compound & case & method & remark & result \\
\hline
unmodified gold (111) & ordered monolayer of the phosphonic acid C4H11O3P (R-PO(OH)2 → RPO3H* + ½ H2, R = butyl), 3.92 molecules/nm², 2 per cell & optB88-vdW on rev-vdW-DF2 geometries & not checked against measurements; without the herringbone reconstruction & reaction energy per molecule (from the uncoated surface and the gas, negative if favourable) -0.88 eV \\
α-cristobalite SiO2(101) with 4.9 single silanols per nm² & reaction O-Sn(NMe2)3* → O-Sn(NMe2)(NMeCH2)* + HNMe2 (hydrogen transfer between ligands; following O-H* + Sn(NMe2)4 → O-Sn(NMe2)3* + HNMe2; the grafted Sn is bonded to one O of the surface), 1.63 nm² cell & ωB97M-V//r²SCAN+rVV10 & not checked against measurements; other bonds change too & reaction energy (to the separated products) -0.04 eV; reaction energy (to the adsorbed products, before desorption) -0.30 eV; desorption energy of the gaseous product 0.26 eV \\
Zr$_2$Al$_2$O$_7$ (amorphous) & reaction Zr-O + H2O → Zr-OH + H-O of one molecule with one Zr-O bond, one bond selected for low E$_{TS}$, r = 2.23 Å, CN(attacked Zr) = 7 O, CN(leaving O) = 3 Zr, θ(Zr–O–Zr) = 87° and 146° relative to the bond & r²SCAN+rVV10 & this method missed its lab check on reaction energies; a learned potential made the glass; other bonds change too; the search is unsure in glasses with a metal; the molecule falls apart with no barrier & reaction energy (from the free gas and the empty glass, negative if favourable) -1.00 eV \\
two-layer PtSe$_2$ with antiparallel alignment and atomic planes ordered AbC AcB from bottom to top & biaxial strain of +2%, stacking sequence read from the bottom up, capital letters denote anions & rev-vdW-DF2 & not checked against measurements & valence band maximum relative to the vacuum above -5.227 eV; conduction band minimum relative to the vacuum above -4.821 eV \\
[VOF$_4$(H$_2$O)]- in aqueous media & distorted octahedral coordination, spin singlet & B3LYP-D4/C-PCM with no outer waters & - & bond length from V to F 1.823 Å; bond length from V to oxo 1.573 Å; bond length from V to water 2.501 Å \\
gaseous SiH2I & name: iodosilyl radical & r²SCAN-D4//ωB97X-D3(BJ) & - & adiabatic ionization energy 7.79 eV \\
a free-standing (011) film of 8 cation layers cut from polar orthorhombic (Pca21) Hf0.5Zr0.5O2 & polar axis c, Hf and Zr in alternate planes, 1×2 cell, with 1 × (F⁻ added on the positive face and O replaced by F on the negative face) per 75 Å² cell & r²SCAN+rVV10 & not checked against measurements & mean bond length of O bound to 4 cations (at the polarization's positive face) 2.20 Å; mean Bader charge of O bound to 4 cations (at the polarization's positive face) -1.36 e \\
gas-phase reaction AuMe(N2) → AuMe + N2 & - & a collision-limit estimate on r²SCAN-D4//PBE0-D3(BJ) & not checked against measurements & log10 of an upper bound on the high-pressure rate constant in s⁻¹ (200 °C) 9.2; log10 of an upper bound on the high-pressure rate constant in s⁻¹ (300 °C) 10.5; log10 of an upper bound on the high-pressure rate constant in s⁻¹ (400 °C) 11.4 \\
ZrO$_2$ in the tetragonal P42/nmc structure with Sc replacing 6.25% of the cations, charge-balanced by vacancies on 1.56% of the O sites & polar-phase (111) in-plane lattice, ε$_∥$ = +3%, this phase in its lowest-energy epitaxial orientation, single quasirandom Zr$_{30}$Sc$_2$O$_{63}$ supercell & PBEsol & the same calculation in r2SCAN+rVV10 missed its lab check; the polar phase is strongly distorted; the tetragonal cell is distorted, and is tetragonal only on average & energy relative to the polar Pca21 film -13.3 meV per formula unit \\
monoclinic HfO$_2$ & vanadium-for-hafnium substitution, N↑ − N↓ equivalent to 0 μB at q = +1 and 1 μB at q = 0 & HISS & - & mass-weighted displacement ΔQ between the charge states (+1/0) 3.28 amu^½ Å; largest displacement of an atom between the charge states (+1/0) 0.30 Å \\
CsCl-type LiTl & r2SCAN-relaxed structure & r²SCAN + Boltzmann transport with a constant relaxation time & this method missed its lab check on Hall coefficients for a constant mean free path & ordinary weak-field Hall coefficient at 295 K (negative if electron-like) -0.018 ×10⁻¹⁰ m³/C \\
single W atom on freestanding InSe monolayer with one Se vacancy in the top Se layer & - & HSE06+rVV10 on r²SCAN+rVV10 geometries & not checked against measurements; may not be converged; the highest hop lies on one face, not in the crossing; assumes that the spin changes freely; leaving the opening costs more & barrier to pass through the sheet from its deepest site 4.18 eV \\
In$_2$O$_3$:Al (Ia-3, [Al] = 4.8×10²⁰ cm⁻³, 1.56% of In sites) & periodic supercell, dopant charge state q = 0, site next to 6 O, undoped r2SCAN cell parameters, site point group -3, SOC not included & LAK on r²SCAN geometries & not checked against measurements; another form is close in energy, and other methods may prefer it & shift of the valence band edge on doping (aligned at the host's cores) 0.012 eV; spectral weight kept by the valence band edge 97 %; share of the valence band edge on Al 0.0 %; shift of the conduction band edge on doping (aligned at the host's cores) 0.008 eV; spectral weight kept by the conduction band edge 100 %; share of the conduction band edge on Al 0.4 % \\
gaseous Ti(NEtMe)2 & name: bis(ethylmethylamido)titanium & ωB97M-V//ωB97X-D3(BJ) & - & Ti 3d share of the orbital emptied by vertical ionization 51 %; Ti 4s share of the orbital emptied by vertical ionization 42 %; root-mean-square radius of the orbital emptied by vertical ionization 1.7 Å \\
gaseous HfF2(NH2)⁺ & cation of: amidodifluorohafnium & ωB97M-V//ωB97X-D3(BJ) & - & ground-state spin multiplicity 1 \\
RuO* on Al-terminated RuAl(100) & - & r²SCAN+rVV10//rev-vdW-DF2 & the same calculation in rev-vdW-DF2 missed its lab check & formation energy (against Ru(s), H2O(g) and H2(g)) 1.09 eV \\
reaction HI* + O* → OH* + I* on Si-terminated hexagonal MoSi2(10-11) & - & harmonic transition-state theory on optB88-vdW//rev-vdW-DF2 & the same calculation in rev-vdW-DF2 missed its lab check on barriers & log10 of the forward rate constant in s⁻¹ (200 °C, per site at unit coverages) 11.2; log10 of the forward rate constant in s⁻¹ (300 °C, per site at unit coverages) 11.4; log10 of the forward rate constant in s⁻¹ (400 °C, per site at unit coverages) 11.5 \\
bilayer of MoSSe (Se-Mo-S from the bottom) on WSe2 sliding from AbA BcB to AbA CaC stacking & stacking order: bottom → top, anions: uppercase, in-plane lattices: strained to match & optB86b-vdW & not checked against measurements; sensitive to the choice of valence shells & interlayer binding energy (in AbA BcB stacking) 24.66 meV/Å²; sliding barrier (out of AbA BcB stacking) 15.46 meV per unit cell; sliding barrier per area (out of AbA BcB stacking) 1.679 meV/Å²; sliding barrier (out of AbA CaC stacking) 15.07 meV per unit cell; peak interlayer shear stress (out of AbA BcB stacking) 450 MPa \\
a-Al$_2$O$_3$ functionalized with OH at 7.2 groups/nm² & Hf atom (bonded to 4 I, and to 3 O of the surface) of intact adsorbed HfI4, adsorption density 0.90 nm⁻² & HSE06 ΔSCF on r²SCAN+rVV10 geometries & its lab check passed, but had no case like this; one small patch, and a learned potential made the glass; the surface is metastable, as it has a lower form; its calibration, in a metal, may not carry over; a bond of the surface opens; less sure for a transition metal in a compound & core-level Hf 4f7/2 binding energy (from the vacuum level of the adsorbate-free surface, calibrated to one measured line) 21.85 eV \\
1,3-cyclohexadiene on Rh(111) & 1.57 nm² cell, chd: 1,3-cyclohexadiene & rev-vdW-DF2 & not checked against measurements; a forced packing, past saturation & mean adsorption energy per adsorbate (negative if bound) (3.2 per nm²) -1.62 eV \\
isolated neutral P–Ge diatomic system & collision: head-on, energy: CM frame, electronic state: lowest found & scalar-relativistic CCSD(T) & not checked against measurements & distance of closest approach (at 1 eV) 1.626 Å; distance of closest approach (at 3 eV) 1.558 Å; distance of closest approach (at 10 eV) 1.413 Å; distance of closest approach (at 30 eV) 1.206 Å; distance of closest approach (at 100 eV) 0.928 Å; distance of closest approach (at 300 eV) 0.702 Å \\
a-InGaZnO$_4$ obtained at a quenching rate of 3 K ps⁻¹ & In atom (bonded to 5 O and 1 H; to 6 O without the defect; 1.96 Å from the defect) at an O vacancy holding one H (charge +1; as H on metal; the missing O was bonded to 2 Ga and 1 Zn; nearest metals Ga at 1.8 Å, Ga at 2.0 Å, Zn at 2.7 Å, Zn at 2.9 Å and Zn at 3.2 Å) & r²SCAN & not checked against measurements; a learned potential made the glass; without the cell's charged background, about 0.2 eV higher per unit of positive charge; with the core hole its sign may differ & initial-state In 1s binding-energy shift (relative to its element's mean in the defect-free film) 0.44 eV; initial-state In 1s binding-energy shift (relative to the same atom without the defect) 0.20 eV \\
gaseous benzenethiol (PhSH) & C atom (bonded to H and 2 C; C-C 1.39 Å; the lower in binding energy of 2 such), free molecule & r²SCAN ΔSCF on r²SCAN+rVV10 geometries & - & core-level C 1s binding energy (from the vacuum level, calibrated to one measured line) 290.09 eV; core-level C 1s binding-energy shift (relative to C bonded to 4 H in gaseous CH4) -0.75 eV; initial-state part of the C 1s shift (relative to C bonded to 4 H in gaseous CH4) 0.78 eV; final-state (screening) part of the C 1s shift (relative to C bonded to 4 H in gaseous CH4) -1.53 eV \\
one adsorbed Ag atom at an A-type step (square, {100}-like step face) on Ag(111) & - & transition-state theory on RPBE with r²SCAN+rVV10's prefactor & the same calculation in r2SCAN+rVV10 missed its lab check on barriers; only a scale, as the barrier is under 3 kT & rate per path of hopping on the terrace (25 °C) 1.5e+11 s⁻¹; rate per path of hopping on the terrace (100 °C) 2.3e+11 s⁻¹; rate per path of hopping on the terrace (250 °C) 3.8e+11 s⁻¹; rate per path of hopping on the terrace (400 °C) 5e+11 s⁻¹ \\
Nb at the Mo(110)/β-Si$_3$N$_4$(0001) coincidence interface & substituting at the most open Mo lattice site, areal density one solute per 1.05 nm², 15:2 cell matching, rotation angle 19.5°, Si$_3$N$_4$ in-plane strains of 3.6% and 1.5% & r²SCAN & not checked against measurements; an idealized interface, with no sites tried inside the Si3N4 & segregation energy from a substitutional site in bulk Mo (negative if bound) -0.46 eV \\
amorphous indium gallium zinc oxide with an atomic ratio of In:Ga:Zn = 1:4:1 & Ga atom (bonded to 4 O; 3.24 Å from the defect) at interstitial H (charge -1; as H on metal; nearest metals Ga at 1.6 Å, Ga at 1.7 Å, Ga at 2.9 Å, Ga at 3.1 Å and Ga at 3.2 Å) & r²SCAN & such values missed their lab check; a learned potential made the glass; usually not the lowest form at this charge & quadrupole coupling C_Q of ⁷¹Ga 19.4 MHz; field-gradient asymmetry η 0.27 \\
the gas-phase oxidative addition PtCl2(CO) + Si2H6 → Pt(SiH3)2Cl2(CO) & - & ωB97X-D3(BJ) & a species has a lower, rearranged form & reaction entropy at 298 K and 1 bar -170.6 J/(mol K); zero-point contribution to the reaction enthalpy 10.0 kJ/mol \\
Si dangling bond (backed by two O and one Si) with added O near the interface of SiO2 on Si(110) & z = 1.4 Å into amorphous SiO$_2$, with z = 0 at interface 1 & HSE06 & one site in one model; the site was built around H, so may be tight; a lower structure may be missing; the passivant also bonds to other atoms; not checked against measurements & binding energy (positive if bound) relative to a free O atom (charge -1 before and after) 8.40 eV; binding energy (positive if bound) relative to a free O atom (Fermi level at the VBM of Si) 6.25 eV; binding energy (positive if bound) relative to a free O atom (Fermi level at mid-gap of Si) 7.38 eV; binding energy (positive if bound) relative to a free O atom (Fermi level at the CBM of Si) 7.99 eV \\
hydroxylated MgO(111) with 13.1 bridging OH per nm² & reaction O-H* + Hf(NMe2)4 → O-Hf(NMe2)3* + HNMe2 (first ligand exchange), 0.91 nm² slab cell & transition-state theory on r²SCAN+rVV10 & this method missed its lab check on barriers; crowded by its periodic images & log10 of the rate constant of crossing the barrier in s⁻¹ (from the adsorbed state, 100 °C) 9.0; log10 of the rate constant of crossing the barrier in s⁻¹ (from the adsorbed state, 200 °C) 9.7; log10 of the rate constant of crossing the barrier in s⁻¹ (from the adsorbed state, 300 °C) 10.1; log10 of the rate constant of crossing the barrier in s⁻¹ (from the adsorbed state, 400 °C) 10.4 \\
dissociative electron ionisation of an isolated W(CO)$_4$(PF$_3$) molecule into W(CO)$_4$⁺, neutral PF$_3$ and 2 outgoing electrons & - & r²SCAN-D4//ωB97X-D3(BJ) & not checked against measurements & thermochemical threshold energy at 0 K 10.19 eV \\
HN(CH$_3$)$_2$* dissociation to N(CH$_3$)$_2$* + H* on the NiAl(110) surface exposing both Al and Ni & - & RPBE//rev-vdW-DF2 & not checked against measurements & reaction energy (each species adsorbed separately) 0.64 eV \\
amorphous indium gallium zinc oxide with an atomic ratio of In:Ga:Zn = 2:2:1 & In atom (bonded to 6 O; 3.86 Å from the defect) at interstitial H (charge +1; as a hydroxyl; nearest metals Ga at 2.4 Å, Ga at 2.4 Å, In at 2.9 Å, In at 3.1 Å and Ga at 3.1 Å) & r²SCAN & not checked against measurements; a learned potential made the glass; without the cell's charged background, about 0.2 eV higher per unit of positive charge; with the core hole its sign may differ & initial-state In 1s binding-energy shift (relative to its element's mean in the defect-free film) 1.09 eV; initial-state In 1s binding-energy shift (relative to the same atom without the defect) 0.01 eV \\